Simulation summary

r2SCAN + T-matrix and Boltzmann transport gives a Pd-for-Si substitution in 3C-SiC (charge +2, no free-carrier scattering, 1e20 defects/cm³) (remark: this method missed its lab check on dopants that give free carriers; the defect's scattering is probably a little low) an average inverse relaxation time for phonon-defect scattering at 2 THz (force-constant change ΔK only) of 0.12 ns⁻¹, an average inverse relaxation time for phonon-defect scattering at 3 THz (force-constant change ΔK only) of 0.67 ns⁻¹, an average inverse relaxation time for phonon-defect scattering at 4 THz (force-constant change ΔK only) of 2.4 ns⁻¹, an average inverse relaxation time for phonon-defect scattering at 6 THz (force-constant change ΔK only) of 21 ns⁻¹, an average inverse relaxation time for phonon-defect scattering at 8 THz (force-constant change ΔK only) of 140 ns⁻¹ and an average inverse relaxation time for phonon-defect scattering at 12 THz (force-constant change ΔK only) of 64 ns⁻¹.